DFT results

* NH$_2$/H-terminated AlN(10$\bar{1}$0) (one NH$_2$ on each surface Al, one H on each surface N), band of the bend of NH bonded to three Al (the highest in wavenumber of 4 such; one mode per cell) at the reacting site after the step N-H* + SiMe3(NMe2) → N-SiMe3* + HNMe2, 0.9 nm² surface cell: PBEsol (remark: not checked against measurements; the product may have lower forms; rough, from few k-points) infrared intensity (per cell, summed over both in-plane directions) 71 km/mol
* Hf on Se's site in free-standing monolayer 2H-WSe2: dielectric-dependent range-separated hybrid r2SCAN (remark: such values missed their lab check) transition level above valence band (+1/0) 0.44 eV, transition level below conduction band (+1/0) 2.13 eV, transition level relative to the vacuum level (+1/0) -5.32 eV